{"formula": "Pt1 Sc1 Si1(210) surface", "sg": "Pnma", "xc": "DFT-r2SCAN", "electron work function [eV]": 4.00}
{"formula": "Al9 Ni2 Y3(011) surface", "sg": "Immm", "case": "spin polarisation off", "xc": "DFT-r2SCAN", "electron work function [eV]": 4.07}
{"formula": "Nb2 Ta3 Ti1(110) surface", "sg": "Cmmm", "xc": "DFT-r2SCAN", "electron work function [eV]": 3.84}
{"formula": "Mg1 Rh2 Si1(210) surface", "sg": "Fm-3m", "xc": "DFT-r2SCAN", "electron work function [eV]": 3.75}
{"formula": "Mn3 Ni1 Zr2(0001) surface", "sg": "R-3m", "xc": "DFT-r2SCAN", "electron work function [eV]": 3.36}
{"formula": "Hf2AlN MAX phase(10-10) surface", "sg": "P63/mmc", "xc": "DFT-PBEsol", "electron work function [eV]": 3.82}
{"formula": "LaIr2Si2", "sg": "I4/mmm", "case": "(001) surface, another cut", "xc": "DFT-PBEsol", "electron work function [eV]": 2.44}
{"formula": "HT-TiPtGe(100) surface", "sg": "Pnma", "xc": "DFT-r2SCAN", "electron work function [eV]": 3.65}
{"formula": "As2 Cr1 Ti1(01-12) surface", "sg": "P-3m1", "xc": "DFT-r2SCAN", "electron work function [eV]": 4.42}
{"formula": "Pb1 Te2(213) surface", "sg": "I4/mcm", "xc": "r²SCAN+rVV10", "electron work function [eV]": 4.90}
{"formula": "Ga1 Rh1 Sc2(331) surface", "sg": "Fm-3m", "xc": "r²SCAN+rVV10", "electron work function [eV]": 3.68}
{"formula": "Ca1 Cu1 Pd1(100) surface", "sg": "Imma", "xc": "DFT-r2SCAN", "electron work function [eV]": 3.46}
{"formula": "D03 Fe3Ga(210) surface", "xc": "DFT-r2SCAN", "electron work function [eV]": 4.36}
{"formula": "Hf5Ga3", "sg": "P63/mcm", "case": "(21-31) surface", "xc": "DFT-r2SCAN", "electron work function [eV]": 4.05}
{"formula": "Pd8 Si1(101) surface", "sg": "I4/mmm", "xc": "DFT-r2SCAN", "electron work function [eV]": 4.68}
{"formula": "Se1 Zr3(110) surface", "sg": "P42/n", "xc": "DFT-r2SCAN", "electron work function [eV]": 3.04}